DFT results

crystal  space group  case  method  remark  result
Cr3Si-type trimolybdenum silicide  -  W dopant on a Si site, 1 in 8  TM  doubtful: it includes the strain energy of another functional's geometry  substitution energy 2.67 eV
BaRhIrSn2  P4/nmm  -  SevenNet-0 (machine-learned potential)  without LO-TO splitting  top zone-centre optical mode 156 1/cm
TaTi$_{3}$C$_{4}$  Cmmm  neutral vacant C site (next to 1 Ta and 5 Ti), 48-atom cell  DFT (r2SCAN)  -  average outward breathing displacement of the defect's nearest neighbours 0.114 angstrom; largest host-atom relaxation distance 0.122 angstrom
iridium(VI) oxide (IrO$_{3}$)  R-3c  neutral O self-interstitial, 32-atom cell  hybrid DFT (HSE06)  -  near-Fermi-level density of states (DOS, window half-width ≈ 0.4 eV) 0.354 states/eV per atom
Ta3AsP2  P-6m2  -  DFT (r2SCAN)  -  near-Fermi-level density of states (DOS, window half-width ≈ 0.2 eV) 0.149 states/eV per atom
FrSbO3  R-3  -  RS-DDH  -  calculated widest DOS gap near the Fermi level E$_{F}$ 5.496 eV; calculated ε(lowest unoccupied) − ε(highest occupied) 5.496 eV
Pd$_{6}$SiSb$_{2}$(10-10) surface  P-62m  12.1 Å film  DFT (r2SCAN)  -  near-Fermi-level density of states (DOS, window half-width ≈ 0.2 eV) 0.211 states/eV per atom
FeCo4Pd4Pt  Pmm2  -  EAM (force field)  -  volume per atom 13.1 Å³ per atom